Computed values

hexagonal Ba1 Bi3 Ti1 [P6<sub>3</sub>/mmc] by BEEF-vdW -> electronic DOS in a window of about ±0.4 eV centered on the Fermi energy 0.654 states/eV per atom
Sc2Co3Pt [P63/mmc], neutral Sc vacancy, 36-atom cell by HISS -> electronic DOS in a window of about ±0.4 eV centered on the Fermi energy 0.348 states/eV per atom, spin polarization near E<sub>F</sub> -8.69 %, net spin magnetic moment per cell 23.95 μ_B, highest spin magnetic moment among all atomic sites 1.955 μ_B
orthorhombic Al5 Sc6 Zn1 [Cmmm], neutral N<sub>i</sub>, 36-atom cell by PBEsol -> electronic DOS in a window of about ±0.4 eV centered on the Fermi energy 0.486 states/eV per atom
rhombohedral C3 Hf4 S1 [R-3m] by PBEsol -> electronic DOS in a window of about ±0.4 eV centered on the Fermi energy 0.309 states/eV per atom
Mg2Rh3Si [Cmmm], neutral Mg vacancy (next to 6 Mg and 8 Rh), 36-atom cell by r²SCAN+SOC -> electronic DOS in a window of about ±0.4 eV centered on the Fermi energy 0.291 states/eV per atom
cubic Bi1 Ti6 Zn1 [Pm-3], Mg<sub>Bi</sub>, 1 in 4 by r2SCAN (remark: doubtful: the average over energy may be far from the value at the Fermi level itself, and can even change the other way) -> electronic DOS in a window of about ±0.4 eV centered on the Fermi energy 1.308 states/eV per atom
monoclinic Mo4 Re1 S9 Te1 [Cm] by rVV10 -> electronic DOS in a window of about ±0.4 eV centered on the Fermi energy 0.495 states/eV per atom, spin polarization near E<sub>F</sub> 4.72 %, highest spin magnetic moment among all atomic sites 0.288 μ_B
RuPtAgAl [F-43m], neutral Al-on-Ag antisite, 32-atom cell by PBEsol -> electronic DOS in a window of about ±0.4 eV centered on the Fermi energy 0.773 states/eV per atom
monoclinic Cu8 Mg3 Y1 [Cm], Mn<sub>Cu</sub> (site 1 of 4), 1 in 24 by r2SCAN -> electronic DOS in a window of about ±0.4 eV centered on the Fermi energy 0.451 states/eV per atom, spin polarization near E<sub>F</sub> -1.43 %, net spin magnetic moment per cell 4.104 μ_B, highest spin magnetic moment among all atomic sites 3.860 μ_B
hexagonal tungsten mononitride (WN) [P6<sub>3</sub>mc], In<sub>W</sub> (site 2 of 2), 1 in 16 by r2SCAN -> electronic DOS in a window of about ±0.4 eV centered on the Fermi energy 0.379 states/eV per atom
tetragonal In2 N1 Ti6 [P4/mmm] by MN15-L -> electronic DOS in a window of about ±0.4 eV centered on the Fermi energy 1.041 states/eV per atom
rhombohedral Al2 As4 In5 N3 [R3m] by SG4 -> electronic DOS in a window of about ±0.4 eV centered on the Fermi energy 0.086 states/eV per atom
La2CoPd3Ge4 [P4mm], Y substituting for La (18-fold site), 1 in 8 by HSE06 -> electronic DOS in a window of about ±0.4 eV centered on the Fermi energy 0.468 states/eV per atom
tetragonal Au4 Ba3 La1 [P4/mmm], neutral Au<sub>La</sub>, 32-atom cell by HISS -> electronic DOS in a window of about ±0.4 eV centered on the Fermi energy 0.640 states/eV per atom
Ti2Ir3Rh3 [P-6m2], V substituting for Ti (site 2 of 2), 1 in 6 by r²SCAN+rVV10 -> electronic DOS in a window of about ±0.4 eV centered on the Fermi energy 0.743 states/eV per atom
orthorhombic Ir1 Rh1 Ru1 Zr1 [Pmmm] by LDA -> electronic DOS in a window of about ±0.4 eV centered on the Fermi energy 0.995 states/eV per atom
tetragonal Al1 Cu1 Rh2 [P4/mmm], neutral Cu<sub>Al</sub>, 32-atom cell by r²SCAN+SOC -> electronic DOS in a window of about ±0.4 eV centered on the Fermi energy 0.869 states/eV per atom
Y4Au5In [P4/mmm] by r2SCAN -> electronic DOS in a window of about ±0.4 eV centered on the Fermi energy 0.540 states/eV per atom
trigonal Au2 Cu1 Sc3 [P-3m1], Hf<sub>Sc</sub> (next to 4 Au and 4 Cu), 16.7% Hf by r2SCAN -> electronic DOS in a window of about ±0.4 eV centered on the Fermi energy 0.724 states/eV per atom
hexagonal Au1 La2 Si2 Zn1 [P-6m2], neutral Vac<sub>Au</sub>, 24-atom cell by HSE06 -> electronic DOS in a window of about ±0.4 eV centered on the Fermi energy 0.555 states/eV per atom
orthorhombic Al1 Hf1 N1 Zr2 [Cmcm] by MS-PBEl -> electronic DOS in a window of about ±0.4 eV centered on the Fermi energy 0.549 states/eV per atom, Hf<sub>3</sub>AlN–Zr<sub>3</sub>AlN mixing energy (Cmcm endmembers as reference) 2.855 meV atom⁻¹
trigonal F6 Hg2 Nb1 [P-31m] by r²SCAN+SOC -> electronic DOS in a window of about ±0.4 eV centered on the Fermi energy 0.089 states/eV per atom
delta-AuSn [P6<sub>3</sub>/mmc] by PBEsol -> electronic DOS in a window of about ±0.4 eV centered on the Fermi energy 0.319 states/eV per atom
tetragonal Sb4 Zr3 [I4/mmm] by HSE06 -> electronic DOS in a window of about ±0.4 eV centered on the Fermi energy 0.399 states/eV per atom